r2SCAN gives Ni2Si (Pnma) (Co2Si-type structure, axes b < a < c, in shear on (010) along [001], other stresses relaxed) a length of the most stretched Ni–Ni bond at 0% shear strain of 2.688 Å, a length of the most stretched Ni–Ni bond at 1.4% shear strain of 2.711 Å, a length of the most stretched Ni–Ni bond at 3.5% shear strain of 2.754 Å, a length of the most stretched Ni–Ni bond at 7% shear strain of 2.836 Å, a length of the most stretched Ni–Ni bond at 10.5% shear strain of 2.953 Å and a length of the most stretched Ni–Ni bond at 14% shear strain of 3.088 Å.